Calculated properties

AlCr5 (1 0 1) surface (P4/mmm), 10.9 Å film
functional: r2SCAN
remark: doubtful
magnetization M: 0.58 μB per atom

NiFe3 (0001) surface (R-3m), 5.7 Å film
functional: r2SCAN
magnetization M: 2.36 μB per atom

IrCo2Ag (R-3m), (11-20) surface, 5.3 Å film
functional: PBEsol
magnetization M: 0.91 μB per atom

AlNiNO (1 0 0) surface (P4/nmm), 5.3 Å film
functional: r2SCAN
magnetization M: 0.17 μB per atom

Ni5Pd4CoFe (Cm)
functional: r2SCAN
magnetization M: 0.92 μB per atom

MnSc2Ge2 (1 0 0) surface (P4/mbm), 9.8 Å film
functional: HSE06
remark: not the ground state
magnetization M: 0.88 μB per atom

PuOsB4 (Cmmm)
functional: AM05
remark: not the ground state
magnetization M: 0.74 μB per atom

Al3NiTi2 (P63/mmc)
functional: r2SCAN
remark: doubtful
magnetization M: 0.43 μB per atom

V3Se4 (C2/m)
functional: PBEsol
remark: not the ground state
magnetization M: 0.27 μB per atom

VHfCr2N4 (11-20) surface (R3m), 6.0 Å film
functional: r2SCAN
remark: doubtful
magnetization M: 0.75 μB per atom

MoMgF6 (C2/m)
functional: HSE06+D3
magnetization M: 0.25 μB per atom

Rh7CoW (Fmm2)
functional: PBEsol
magnetization M: 0.10 μB per atom